Calculated properties

Task: estimate the r2SCAN on HSE06 geometries result for a nearest-neighbor Ca_Y–Al_Y pair in cubic Y2O3 (charge 0, spin 1/2, on the Y site with 6 O at a mean 2.28 Å and the Y site with 6 O at a mean 2.28 Å, about C1 symmetry, nucleus: Y with 6 O at 2.22 to 2.40 Å, 2.22 Å from the atom with the most spin) (remark: a lower, rearranged state exists; the isotropic part lacks core polarization).
Answer: isotropic ⁸⁹Y hyperfine coupling a 9.12 MHz and axial ⁸⁹Y hyperfine coupling b (A∥ = a + 2b) 0.23 MHz

Task: estimate the harmonic transition-state theory on r2SCAN+rVV10//rev-vdW-DF2 result for H atom transfer from adsorbed CHNH2 to the Al-terminated NiAl(100) surface, leaving CNH2* (remark: the same calculation in rev-vdW-DF2 missed its lab check on barriers).
Answer: log10 of the forward rate constant in s⁻¹ (200 °C) -0.2, log10 of the forward rate constant in s⁻¹ (300 °C) 2.3, log10 of the forward rate constant in s⁻¹ (400 °C) 4.1 and log10 of the backward rate constant in s⁻¹ (300 °C, per site at unit coverages) 5.2

Task: estimate the ωB97X-D3(BJ) result for the first-order saddle point for RuOF4 + (CH3)3CNH2 -> RuO((CH3)3CNH)F3 + HF in the gas phase (protolysis step) (along the singlet reaction coordinate).
Answer: magnitude of the imaginary frequency 742 cm-1 and total Hirshfeld charge on the first reactant's atoms -0.21 e

Q: What does r2SCAN meta-GGA give for W diffusing interstitially in NbSi2 (P6_222)?
A: The Bader charge of W (in the lowest state) is -1.16 e, the magnetic moment of W (in the lowest state) is 0 μB, the relaxation volume (in the lowest state) is 26.3 Å³, the shortest W-Si distance (in the lowest state) is 2.28 Å and the shortest W-Nb distance (in the lowest state) is 2.58 Å.

Q: What does rev-vdW-DF2 give for adsorbed CHCCHCCO on Rh(100)?
A: The zero-point energy change on adsorption is 0.03 eV, the net Bader charge on the adsorbate is -0.64 e, the work function change on adsorption (one adsorbate per 1.16 nm²) is -0.13 eV and the highest harmonic wavenumber of the adsorbate is 2996 cm-1.

Task: estimate the r2SCAN+rVV10 on r2SCAN geometries result for mode I cleavage on (110) in BeTe (F-43m) (beryllium and tellurium in the top layer of each fracture surface, split between planes spaced 2.00 Å apart) (remark: not checked against measurements).
Answer: relaxed work of separation (both faces together, in the 1×1 cell) 1.163 J/m², rigid work of separation (both faces together, unrelaxed) 1.926 J/m² and peak traction (in rigid separation, estimated at r2SCAN's peak opening) 12.3 GPa

Q: What does HSE06 on r2SCAN geometries give for the 24 In atoms in amorphous In-Ga-Zn oxide (In:Ga:Zn = 2:3:1) (defect-free, quenched sample 6) (remark: such values missed their lab check, which had only other elements; a learned potential made the glass)?
A: The mean size of the quadrupole coupling C_Q of ¹¹⁵In (over all) is 232 MHz, the mean size of the quadrupole coupling C_Q of ¹¹⁵In (over the 10 bonded to 5 O) is 271 MHz and the mean size of the quadrupole coupling C_Q of ¹¹⁵In (over the 13 bonded to 6 O) is 203 MHz.

Q: What does HISS + one-dimensional multiphonon theory with HSE06 coupling give for a N_O center in ordered Hf0.5Zr0.5O2 (Pc) (O site, CN = 1 Hf + 2 Zr, ⟨d⟩ = 2.11 Å, M = 0 μB (q = +3) and 1 μB (q = +2), metastable geometry for q = +2) (remark: it has rearranged away from the named sites; a lower electronic state was found; the carrier changes its orbital on the way; one vibration describes it poorly; the host also self-traps holes; such values missed their lab check badly, and real capture can be far faster)?
A: The direct multiphonon capture cross-section at 300 K (hole capture at charge +2) is 3.2e-19 cm².

Task: estimate the RPBE result for SiC (P63mc) (wurtzite structure, in tension along [2-1-10], other stresses relaxed).
Answer: true tensile stress (at 30% tensile strain) 55.4 GPa, true tensile stress (at 32.5% tensile strain) 54.8 GPa and true tensile stress (at 35% tensile strain) 53.7 GPa

Q: What does HSE06 ΔSCF on r2SCAN+rVV10 geometries give for a C atom (in C4H13N2Si; bonded to 3 H and N; one of 4 alike) of the adsorbed product of the step O-H* + SiH(NMe2)3 → O-SiH(NMe2)2* + HNMe2 on amorphous SiO2 with 4.1 OH groups/nm² (at a coverage of 0.69/nm²) (remark: not checked against measurements; one small patch, and a learned potential made the glass; the surface is metastable, as it has a lower form; the product may have lower forms)?
A: The core-level C 1s binding-energy shift (relative to C bonded to 3 H and N in gaseous SiH(NMe2)3) is 0.17 eV.

Task: estimate the r2SCAN ΔSCF on HSE06 geometries result for an added Si atom (bonded to 4 N at 1.71 to 1.80 Å; 6.8 Å into the amorphous Si3N4 from the interface) at interstitial Si (charge +2; 6.8 Å into the amorphous Si3N4 from the interface) in a stack of SiO2/Si3N4 interface (remark: atoms' shifts narrowly missed their lab check; one small model of the interface; includes a wider rearrangement of the stack; a bond of the stack has broken; the frozen core made Si's shifts 12% too large in test molecules; not converged with the cell's size).
Answer: core-level Si 2p binding-energy shift (relative to the mean line inside the amorphous Si3N4 without the defect) 1.06 eV

Task: estimate the transition-state theory on rev-vdW-DF2//r2SCAN+rVV10 result for the etch step (*N)3Si(OH) + H2O(g) + H2O(g) → (*N)2Si(OH)2 + *NH + H2O(g) (H2O breaking the Si-N back bond, with a second H2O as the proton's relay) on amorphous Si3N4 with 4.3 NH2 and 4.3 NH per nm² (at the Si that starts bonded to O at 1.65, N at 1.73, N at 1.78 and N at 1.79 Å, whose 1.78 Å bond breaks, 1.16 nm² cell) (remark: r2SCAN+rVV10 missed its lab check on barriers; a higher saddle may lie on the way; its edge-sharing tetrahedra may be unusually reactive; one patch of a glass that a learned potential made; one site of one small amorphous model; the surface is metastable, as it has a lower form).
Answer: log10 of the rate constant of crossing the barrier in s⁻¹ (from the adsorbed state, 25 °C) -13.0, log10 of the rate constant of crossing the barrier in s⁻¹ (from the adsorbed state, 250 °C) -2.6 and log10 of the rate constant of crossing the barrier in s⁻¹ (from the adsorbed state, 600 °C) 3.0

Task: estimate the RPBE result for diffusion of the interstitial N in bulk IrAl (remark: the same calculation in r2SCAN missed its lab check).
Answer: migration barrier 0.44 eV

Task: estimate the one-shot HSE06 on r2SCAN+rVV10 orbitals and geometries result for a free-standing HfO2 slab (parent phase: non-polar orthorhombic Pbcn, orientation: (011), cation layers: 8) (3 adsorbed H2O per face per 38 Å² surface unit cell, indices based on a 4.9 × 5.7 × 5.2 Å unit cell) (remark: not checked against measurements; sensitive to the arrangement of H; the k-mesh can miss a band edge).
Answer: ionisation energy (mean of both faces) 7.36 eV, electron affinity (mean of both faces) 0.83 eV and calculated band gap (counting any surface states) 6.53 eV

Q: What does rev-vdW-DF2 give for the band of the O-H stretch of OH bonded to Ga (one mode per cell) at the reacting site after the step O-H* + SiMe3(NMe2) → O-SiMe3* + HNMe2 on amorphous InGaZnO4 with 6.9 OH/nm² (supercell cross-section 1.2 nm²) (remark: not checked against measurements; one small patch, and a learned potential made the glass; the product may have lower forms)?
A: The infrared intensity (per cell, field normal to the surface) is 2.4 km/mol.

Q: What does HSE06 (relaxed in HSE06) give for Cl on O's site in amorphous In-Ga-Zn oxide (In:Ga:Zn = 10:1:1) (remark: a learned potential made the glass; not checked against measurements; the sites that gave a value needn't be typical)?
A: The standard deviation over sites of the reaction energy of filling the O vacancy (from ½Cl2, charge 0 when empty and +1 when filled, Fermi level at the conduction band minimum) is 0.94 eV and the standard deviation over sites of the reaction energy of filling the O vacancy (from ½Cl2, charge +2 when empty and +1 when filled, Fermi level at the conduction band minimum) is 0.29 eV.